In<sub>2</sub>LiPd [Fm-3m, cubic] / LDA / average DOS within approximately ±0.2 eV of the Fermi level: 0.249 states/eV per atom / average Fermi velocity: 10.68 10⁵ m/s
AtBa<sub>4</sub>Cl<sub>3</sub>H<sub>4</sub> [I4mm, tetragonal] / r²SCAN / theoretical band-gap energy: 3.68 eV